When an In atom (bonded to 6 O at 2.09 to 2.49 Å) in amorphous In-Zn mixed oxide with a molar In-to-Zn ratio of 5:1 (quenched, defect-free, sample ID 5) is calculated with r²SCAN with semicore states (remark: such values missed their lab check, which had only other elements; a learned potential made the glass), the quadrupole coupling C_Q of ¹¹⁵In is -197 MHz.
We ran r²SCAN with semicore states on an In atom (bonded to 6 O at 2.08 to 2.36 Å) (the lower in coupling of 2 such) in amorphous In-Ga oxide (In:Ga = 2:1) (defect-free, quenched sample 4) (remark: such values missed their lab check, which had only other elements; a learned potential made the glass) and found that its quadrupole coupling C_Q of ¹¹⁵In is -172 MHz.